Simulation summary

amorphous multicomponent oxide with In, Ga and Zn cations in a mole ratio of 10:1:1, Ga atom (bonded to 4 O; 2.87 Å from the defect) at an O vacancy with one H 2.3 Å away (charge -1; as H on metal; the missing O was bonded to 3 In; the metals nearest to the vacant site are In at 1.5 Å, In at 1.9 Å, In at 2.3 Å, In at 3.1 Å and In at 3.5 Å)
functional: LAK on r²SCAN geometries
remark: such values missed their lab check; a learned potential made the glass; it may ionize in a larger cell; metals trap two of the electrons, and in HSE06 such forms are almost never as stable as charge +1
C_Q(⁷¹Ga): -10.0 MHz

ligand-exchange reaction Cu(iPr-AMD) + Al(C<sub>2</sub>H<sub>5</sub>)<sub>3</sub> → Cu(C<sub>2</sub>H<sub>5</sub>) + Al(iPr-AMD)(C<sub>2</sub>H<sub>5</sub>)<sub>2</sub> in the gas phase, iPr-amd: N,N'-diisopropylacetamidinate
functional: ωB97M-V//ωB97X-D3(BJ)
remark: not checked against measurements
enthalpy of reaction at 298 K: -131.0 kJ mol⁻¹
Gibbs free energy change for the reaction at 100 °C and 1 bar: -124.5 kJ mol⁻¹
Gibbs free energy change for the reaction at 200 °C and 1 bar: -123.0 kJ mol⁻¹
Gibbs free energy change for the reaction at 300 °C and 1 bar: -121.5 kJ mol⁻¹
Gibbs free energy change for the reaction at 400 °C and 1 bar: -120.1 kJ mol⁻¹

(101) surface of α-cristobalite SiO<sub>2</sub> with 4.9 Q³ silanols/nm², band of the antisymmetric N-C stretch of CH3 bonded to N (mixed with the rock of CH3 bonded to N; the lower in wavenumber of 2 such; one mode per cell) at the reacting site after the step O-Mo(NMe2)3* → O-MoH(NMe2)2* + MeN=CH2 (earlier: Mo(NMe2)4 binds at O-H and loses NMe2 as HNMe2), cell area 1.6 nm²
functional: GGA-PBEsol
remark: such values missed their lab check in r2SCAN+rVV10; the product may have lower forms
harmonic frequency: 986 cm^-1

gaseous MnEt(CO)5, name: pentacarbonyl(ethyl)manganese
functional: binary-encounter-Bethe (BEB) theory on G0W0 levels//ωB97X-D3(BJ)
remark: not checked against measurements
maximum total ionisation cross section by electron impact: 25.0 Å²
electron kinetic energy at the ionisation cross-section peak (E<sub>peak</sub>): 90 eV